Simulation summary

1. Co_3/CH3–Si(111) (one CH3 on each top-layer Si atom), unreacted with the surface: rev-vdW-DF2 (remark: the same calculation in r2SCAN+rVV10 missed its lab check; may include a change of the surface itself; an atom lies within the surface; the flat form isn't level) energy of the heaped or upright form less the flat-lying form 2.35 eV
2. alpha-Al2O3, substitutional magnesium on the aluminum site paired with an aluminum vacancy, charge -1, spin 1/2, about C1 symmetry: DD-PBE0 on HSE06 geometries (remark: the ground state is unsure) net spin magnetization summed over all Al sites -0.01 electrons, net spin magnetization summed over all Mg sites 0.00 electrons, net spin magnetization summed over all O sites 1.01 electrons
3. clean copper (111) surface, reaction HfCp(NMe2)3 → C11H22HfN3* + H* (by C-H scission; HfCp(NMe2)3 = (cyclopentadienyl)tris(dimethylamido)hafnium) at a full inhibitor layer of 3-hexyne (bound by hexyne → C6H9* + ½ H2; 2.7 per nm²), 1.48 nm² cell: optB88-vdW//r2SCAN+rVV10 (remark: not checked against measurements; a product has no bond to the surface, and might desorb; the inhibitors move aside, over an unknown barrier) E(adsorbed products) − E(separated reactants) 0.51 eV
4. pre-reaction complex of the gas-phase protolysis MoO2Br2 + N2H4 → MoO2(NH2NH)Br + HBr, singlet: ωB97X-D3(BJ) entropy relative to the separated reactants at 298 K and 1 bar -166.6 J/(mol K), Hirshfeld fragment charge (first reactant) -0.28 e
5. carbon–platinum neutral-atom pair in isolation, lowest electronic state found: scalar-relativistic r2SCAN HOMO eigenvalue at an interatomic distance of 1.1 Å -5.32 eV, HOMO eigenvalue at an interatomic distance of 1.2 Å -5.59 eV, HOMO eigenvalue at an interatomic distance of 1.3 Å -5.82 eV, HOMO eigenvalue at an interatomic distance of 1.4 Å -6.00 eV, HOMO eigenvalue at an interatomic distance of 1.5 Å -6.13 eV
6. low-density a-InGaZnO4 model with ρ = 4.75 g·cm⁻³, O atom (neighbours Zn at 1.87 Å (which has 4 O), In at 2.03 Å (4 O), In at 2.05 Å (5 O); 2.51 Å from the defect) at an O vacancy holding one H (charge +1; as H on metal; the missing O was bonded to 3 In; nearest metals In at 2.2 Å, In at 2.2 Å, In at 3.0 Å, Zn at 3.2 Å and In at 3.7 Å): r2SCAN meta-GGA (remark: such values missed their lab check; a learned potential made the glass) ¹⁷O quadrupole coupling constant (C_Q) 5.56 MHz, ηQ 0.47
7. Ca2MgPt2 in Immm, (101) top surface, current in that plane and perpendicular to [11-1], single crystal with fully diffuse surfaces: r2SCAN + a Boltzmann size-effect model (remark: not checked against measurements; its bulk resistivity comes from a calculation that missed its lab check) square-wire resistivity at 295 K and 5 nm linewidth 40.5 μΩ cm, square-wire resistivity at 295 K and 10 nm linewidth 24.9 μΩ cm, square-wire resistivity at 295 K and 20 nm linewidth 16.9 μΩ cm
8. amorphous In-Ga-Zn-O (In:Ga:Zn = 1:1:2), Ga atom (bonded to 4 O; 2.67 Å from the defect) at interstitial H (charge +1; as a hydroxyl; nearest metals Zn at 2.3 Å, Ga at 2.4 Å, Ga at 2.7 Å, Zn at 2.9 Å and Zn at 3.1 Å): LAK on r2SCAN geometries (remark: such values missed their lab check; a learned potential made the glass; includes a lasting rearrangement of the glass) nuclear quadrupole coupling constant C_Q of ⁷¹Ga 16.5 MHz